* SnMn3 (space group P63/mmc, hexagonal): PET-OMat-S (machine-learned potential) atomic volume 13.1 Å3/atom